DFT results

* CoNi3Si8 (Pm-3m, No. 221): DFT-r2SCAN D(E) averaged from about 0.4 eV below to about 0.4 eV above EF 0.157 states/eV per atom
* HfZr2Ti3N6 (Cm, No. 8), substitutional S impurity at the N site (SN) (next to 1 Hf, 3 Ti and 2 Zr), dopant: S, 16.7%: DFT-PBEsol D(E) averaged from about 0.4 eV below to about 0.4 eV above EF 0.405 states/eV per atom
* TiIrO4 (Cmmm, No. 65): DFT-r2SCAN D(E) averaged from about 0.4 eV below to about 0.4 eV above EF 0.339 states/eV per atom
* GaAlSbP (P3m1): LAK D(E) averaged from about 0.4 eV below to about 0.4 eV above EF 0.026 states/eV per atom
* yttrium hexaboride (Pm-3m, No. 221), substitutional Sr impurity at the Y site (SrY), 1-in-8 replacement: DFT-PBE D(E) averaged from about 0.4 eV below to about 0.4 eV above EF 0.118 states/eV per atom
* Nb2CSn MAX phase (P63/mmc, No. 194): MS2 D(E) averaged from about 0.4 eV below to about 0.4 eV above EF 0.470 states/eV per atom
* CoCuAl (F-43m), Pd substituting for Cu, 1 in 8: DFT-PBEsol (remark: doubtful) D(E) averaged from about 0.4 eV below to about 0.4 eV above EF 1.086 states/eV per atom, spin polarisation near the Fermi level -48.42 %
* NbCrN2 (P3m1, No. 156): DFT-r2SCAN D(E) averaged from about 0.4 eV below to about 0.4 eV above EF 0.466 states/eV per atom, spin polarisation near the Fermi level 1.06 %, largest atomic spin magnetic moment 2.232 μB